First-principles data

Within DFT (PBEsol), a sheet of Sn2BiNbO6 (+3.2% biaxial strain in its plane) is found to have a calculated electronic band gap of 2.46 eV. Within DFT-LDA, TiGeO<sub>4</sub> (space group P6<sub>3</sub>mc, No. 186) (on the lattice of TiSnO4) is found to have a calculated electronic band gap of 3.06 eV. Within HSE03, Na2TiWO6 (space group R3) (-1.5% uniaxial strain along [11-20]) is found to have a calculated electronic band gap of 3.15 eV. RbCsFCl (space group P4mm, No. 99) was studied in DFT (r2SCAN), where its calculated electronic band gap equals 5.36 eV.